AgCoZr4 in No. 124 was studied in r2SCAN meta-GGA, where its mean ε2 over 800–2500 nm (interband only, no Drude term) equals 58. Within r2SCAN meta-GGA, Ga5RhSc6 in No. 65 is found to have a mean ε2 over 800–2500 nm (interband only, no Drude term) of 39.